[HSE] antifluorite magnesium germanide in #225: calculated band gap = 0.51 eV; vs experiment: band gap = 0.57 eV (0 K, indirect)
[r²SCAN] trigonal Ca3Mn2Cu2Sb4 in #164: K/G = 1.57, speed of longitudinal sound waves = 4.35 km s⁻¹, transverse elastic wave velocity vt = 2.56 km s⁻¹, average sound velocity = 2.83 km s⁻¹, ΘD = 290 K, κ_min = 0.62 W/m·K